| Compound | Case | Method | Remark | Solute segregation energy, referenced to a substitutional site in bulk W (negative values favour segregation) [eV] |
|---|---|---|---|---|
| Si at the Σ5 symmetric tilt grain boundary with [001] tilt axis and (310) GB plane in bcc W | one solute per 0.79 nm² of GB, occupying the W site that is most compressed | r2SCAN | this method missed its lab check | -0.01 |